{"compound": "lithium lanthanum tetraphosphate (LiLaP₄O₁₂)", "space_group": "C2/c, #15", "system": "mobile electrons", "method": "r2SCAN + spin-orbit coupling", "remark": "The electrons are so heavy that they may hop rather than move in bands, which the calculation assumes", "highest power factor normalised by the relaxation time at 300 K [×10¹⁰ W/(m K² s)]": 0.21, "highest power factor normalised by the relaxation time at 600 K [×10¹⁰ W/(m K² s)]": 0.13, "highest power factor normalised by the relaxation time at 900 K [×10¹⁰ W/(m K² s)]": 0.096}
{"compound": "ScGeSe₃", "space_group": "Cmc2₁, #36", "system": "holes", "method": "r2SCAN + spin-orbit coupling", "remark": "The undoped crystal's own electrons and holes change the coefficient by 10 μV/K or more up to 10²¹ per cm³ at 300 K, up to 10²¹ at 600 K and up to 10²¹ at 900 K, and the second set's often at heavier doping and lower temperature too. Those values, of which some even have their sign reversed, hang on the overlap, and on giving electrons and holes the same relaxation time. r2SCAN can close a real gap. HSE06 gives these bands no gap", "highest power factor normalised by the relaxation time at 300 K [×10¹⁰ W/(m K² s)]": 0.00046, "highest power factor normalised by the relaxation time at 600 K [×10¹⁰ W/(m K² s)]": 0.00024}
{"compound": "Ag₂IF·H₂O", "space_group": "P2₁, #4", "system": "holes", "method": "HSE06 + spin-orbit coupling", "highest power factor normalised by the relaxation time at 300 K [×10¹⁰ W/(m K² s)]": 8.2, "highest power factor normalised by the relaxation time at 600 K [×10¹⁰ W/(m K² s)]": 16, "highest power factor normalised by the relaxation time at 900 K [×10¹⁰ W/(m K² s)]": 21}
{"compound": "Cs₂NaAl₃F₁₂", "space_group": "R3̄m, #166", "system": "mobile electrons", "method": "r2SCAN + spin-orbit coupling", "highest power factor normalised by the relaxation time at 300 K [×10¹⁰ W/(m K² s)]": 2.9, "highest power factor normalised by the relaxation time at 600 K [×10¹⁰ W/(m K² s)]": 8.2, "highest power factor normalised by the relaxation time at 900 K [×10¹⁰ W/(m K² s)]": 15}
{"compound": "C₃H₁₂NNaO₈P₂", "space_group": "P1̄, #2", "system": "holes", "method": "r2SCAN + spin-orbit coupling", "remark": "The holes are so heavy that they may hop rather than move in bands, which the calculation assumes", "highest power factor normalised by the relaxation time at 300 K [×10¹⁰ W/(m K² s)]": 2.5, "highest power factor normalised by the relaxation time at 600 K [×10¹⁰ W/(m K² s)]": 1.8, "highest power factor normalised by the relaxation time at 900 K [×10¹⁰ W/(m K² s)]": 1.4}
{"compound": "Hf₂ZrN₄", "space_group": "Cmcm, #63", "system": "holes", "method": "HSE06 + spin-orbit coupling", "highest power factor normalised by the relaxation time at 300 K [×10¹⁰ W/(m K² s)]": 7.8, "highest power factor normalised by the relaxation time at 600 K [×10¹⁰ W/(m K² s)]": 20, "highest power factor normalised by the relaxation time at 900 K [×10¹⁰ W/(m K² s)]": 37}
{"compound": "Te₂SO₇", "space_group": "Pmn2₁, #31", "system": "holes", "method": "r2SCAN + spin-orbit coupling", "highest power factor normalised by the relaxation time at 300 K [×10¹⁰ W/(m K² s)]": 7.3, "highest power factor normalised by the relaxation time at 600 K [×10¹⁰ W/(m K² s)]": 13, "highest power factor normalised by the relaxation time at 900 K [×10¹⁰ W/(m K² s)]": 15}
{"compound": "MoAl₃", "space_group": "C2/m, #12", "system": "mobile electrons", "method": "HSE06 + spin-orbit coupling", "maximum PF/τ at 300 K with a Seebeck coefficient of at least 100 μV/K in magnitude [×10¹⁰ W/(m K² s)]": 3.2, "maximum PF/τ at 600 K with a Seebeck coefficient of at least 100 μV/K in magnitude [×10¹⁰ W/(m K² s)]": 8.2, "maximum PF/τ at 900 K with a Seebeck coefficient of at least 100 μV/K in magnitude [×10¹⁰ W/(m K² s)]": 39}
{"compound": "AlGeTe₃", "space_group": "P3̄1m, #162", "system": "holes", "method": "r2SCAN + spin-orbit coupling", "remark": "The undoped crystal's own electrons and holes change the coefficient by 10 μV/K or more up to 10¹⁸ per cm³ at 900 K, and the second set's often at heavier doping and lower temperature too. Those values hang on the gap, and on giving electrons and holes the same relaxation time. r2SCAN usually makes a gap too narrow. HSE06 gives these bands a gap of 1.39 eV", "maximum PF/τ at 300 K with a Seebeck coefficient of at least 100 μV/K in magnitude [×10¹⁰ W/(m K² s)]": 19}
{"compound": "ordered AlSb₀.₁₂₅As₀.₈₇₅", "space_group": "F4̄3m, #216", "system": "mobile electrons", "method": "HSE06 + spin-orbit coupling", "maximum PF/τ at 300 K with a Seebeck coefficient of at least 100 μV/K in magnitude [×10¹⁰ W/(m K² s)]": 2.0, "maximum PF/τ at 600 K with a Seebeck coefficient of at least 100 μV/K in magnitude [×10¹⁰ W/(m K² s)]": 9.5, "maximum PF/τ at 900 K with a Seebeck coefficient of at least 100 μV/K in magnitude [×10¹⁰ W/(m K² s)]": 38}
{"compound": "Bi₃AsTe₃", "space_group": "P2₁/m, #11", "system": "holes", "method": "HSE06 + spin-orbit coupling", "highest power factor normalised by the relaxation time at 300 K [×10¹⁰ W/(m K² s)]": 8.3, "highest power factor normalised by the relaxation time at 600 K [×10¹⁰ W/(m K² s)]": 21, "highest power factor normalised by the relaxation time at 900 K [×10¹⁰ W/(m K² s)]": 20}
{"compound": "Ba₂SrCaSe₄", "space_group": "P2/m, #10", "system": "mobile electrons", "method": "r2SCAN + spin-orbit coupling", "highest power factor normalised by the relaxation time at 300 K [×10¹⁰ W/(m K² s)]": 9.9, "highest power factor normalised by the relaxation time at 600 K [×10¹⁰ W/(m K² s)]": 28, "highest power factor normalised by the relaxation time at 900 K [×10¹⁰ W/(m K² s)]": 52}
{"compound": "ZnPtO₃", "space_group": "R3̄, #148", "system": "mobile electrons", "method": "HSE06 + spin-orbit coupling", "highest power factor normalised by the relaxation time at 300 K [×10¹⁰ W/(m K² s)]": 23, "highest power factor normalised by the relaxation time at 600 K [×10¹⁰ W/(m K² s)]": 44, "highest power factor normalised by the relaxation time at 900 K [×10¹⁰ W/(m K² s)]": 56}
{"compound": "Ba₂Ga₂SiO₇", "space_group": "P2₁, #4", "system": "holes", "method": "HSE06 + spin-orbit coupling", "remark": "The holes are so heavy that they may hop rather than move in bands, which the calculation assumes", "highest power factor normalised by the relaxation time at 300 K [×10¹⁰ W/(m K² s)]": 7.1, "highest power factor normalised by the relaxation time at 600 K [×10¹⁰ W/(m K² s)]": 6.4, "highest power factor normalised by the relaxation time at 900 K [×10¹⁰ W/(m K² s)]": 5.4}
{"compound": "hafnium selenite (Hf(SeO₃)₂)", "space_group": "P2₁/c, #14", "system": "mobile electrons", "method": "HSE06 + spin-orbit coupling", "highest power factor normalised by the relaxation time at 300 K [×10¹⁰ W/(m K² s)]": 8.2, "highest power factor normalised by the relaxation time at 600 K [×10¹⁰ W/(m K² s)]": 24, "highest power factor normalised by the relaxation time at 900 K [×10¹⁰ W/(m K² s)]": 33}
{"compound": "HfNb₃O₆", "space_group": "R3̄, #148", "system": "holes", "method": "HSE06 + spin-orbit coupling", "highest power factor normalised by the relaxation time at 300 K [×10¹⁰ W/(m K² s)]": 7.4, "highest power factor normalised by the relaxation time at 600 K [×10¹⁰ W/(m K² s)]": 13, "highest power factor normalised by the relaxation time at 900 K [×10¹⁰ W/(m K² s)]": 14}
{"compound": "Li₂VO₂(PO₄)", "space_group": "Pna2₁, #33", "system": "holes", "method": "HSE06 + spin-orbit coupling", "remark": "The holes are so heavy that they may hop rather than move in bands, which the calculation assumes", "highest power factor normalised by the relaxation time at 300 K [×10¹⁰ W/(m K² s)]": 8.9, "highest power factor normalised by the relaxation time at 600 K [×10¹⁰ W/(m K² s)]": 9.3, "highest power factor normalised by the relaxation time at 900 K [×10¹⁰ W/(m K² s)]": 9.7}
{"compound": "Sc₃VO₇", "space_group": "C222₁, #20", "system": "holes", "method": "HSE06 + spin-orbit coupling", "highest power factor normalised by the relaxation time at 300 K [×10¹⁰ W/(m K² s)]": 11, "highest power factor normalised by the relaxation time at 600 K [×10¹⁰ W/(m K² s)]": 25, "highest power factor normalised by the relaxation time at 900 K [×10¹⁰ W/(m K² s)]": 32}
{"compound": "kieserite-type MgSeO4·H2O", "space_group": "C2/c", "system": "holes", "method": "HSE06 + spin-orbit coupling", "highest power factor normalised by the relaxation time at 300 K [×10¹⁰ W/(m K² s)]": 6.8, "highest power factor normalised by the relaxation time at 600 K [×10¹⁰ W/(m K² s)]": 14, "highest power factor normalised by the relaxation time at 900 K [×10¹⁰ W/(m K² s)]": 17}
{"compound": "Ba₂Sr₂Bi₂S", "space_group": "I4/mmm, #139", "system": "mobile electrons", "method": "r2SCAN + spin-orbit coupling", "remark": "The undoped crystal's own electrons and holes change the coefficient by 10 μV/K or more up to 10¹⁸ per cm³ at 600 K and up to 10¹⁹ at 900 K, and the second set's often at heavier doping and lower temperature too. Those values hang on the gap, and on giving electrons and holes the same relaxation time. r2SCAN usually makes a gap too narrow. HSE06 gives these bands a gap of 0.60 eV", "maximum PF/τ at 600 K with a Seebeck coefficient of at least 100 μV/K in magnitude [×10¹⁰ W/(m K² s)]": 6.9, "maximum PF/τ at 900 K with a Seebeck coefficient of at least 100 μV/K in magnitude [×10¹⁰ W/(m K² s)]": 15}
{"compound": "Li₂BaMg₂Si₂", "space_group": "R3̄m, #166", "system": "holes", "method": "HSE06 + spin-orbit coupling", "highest power factor normalised by the relaxation time at 300 K [×10¹⁰ W/(m K² s)]": 7.0, "highest power factor normalised by the relaxation time at 600 K [×10¹⁰ W/(m K² s)]": 15, "highest power factor normalised by the relaxation time at 900 K [×10¹⁰ W/(m K² s)]": 27}
{"compound": "CaSn2O5", "space_group": "P-1", "system": "holes", "method": "HSE06 + spin-orbit coupling", "highest power factor normalised by the relaxation time at 300 K [×10¹⁰ W/(m K² s)]": 17, "highest power factor normalised by the relaxation time at 600 K [×10¹⁰ W/(m K² s)]": 20, "highest power factor normalised by the relaxation time at 900 K [×10¹⁰ W/(m K² s)]": 19}
{"compound": "Ba₄InNbO₈", "space_group": "Cmmm, #65", "system": "holes", "method": "HSE06 + spin-orbit coupling", "highest power factor normalised by the relaxation time at 300 K [×10¹⁰ W/(m K² s)]": 14, "highest power factor normalised by the relaxation time at 600 K [×10¹⁰ W/(m K² s)]": 27, "highest power factor normalised by the relaxation time at 900 K [×10¹⁰ W/(m K² s)]": 33}
{"compound": "Mg₄ZrN₄", "space_group": "P1̄, #2", "system": "mobile electrons", "method": "HSE06 + spin-orbit coupling", "highest power factor normalised by the relaxation time at 300 K [×10¹⁰ W/(m K² s)]": 2.6, "highest power factor normalised by the relaxation time at 600 K [×10¹⁰ W/(m K² s)]": 7.1, "highest power factor normalised by the relaxation time at 900 K [×10¹⁰ W/(m K² s)]": 13}